Calculated properties

With HSE06, we obtain for a (100) slab of Cd1 Hg1 O1 Se1 [Pca2_1, #29] (13.4 Å thick film) a calculated band-gap energy of 0.93 eV.
Calculations on Rb2TlFeO4 [I-4] with HSE06 (remark: not the ground state) yield a calculated band-gap energy of 2.22 eV.
With HSE06, we obtain for a (10-11) slab of As2 O6 Ra1 [P-31m, #162] (10.4 Å thick film) a calculated band-gap energy of 4.82 eV.
With HSE06, we obtain for the (11-20) surface of MgYRh4Sb2 [R-3m] (11.1 Å film) a calculated band-gap energy of 0.00 eV.